- intermetallic SrZn2In in No. 216: DFT (LDA) (remark: without LO-TO splitting) top zone-centre optical mode 177 cm-1
- Ag2CdGeS2Se2 in Fmm2: DFT-r2SCAN (remark: without LO-TO splitting) top zone-centre optical mode 349 cm-1